Calculated properties

Compound  Symmetry  Functional  Result
Cd3Ga3SbSi2O14(10-10) surface  P321, #150  PBEsol  specific surface energy 0.88 J m⁻²
Sr2Hf2Ta4N9  C2/m, #12  r²SCAN  incompressibility 196 GPa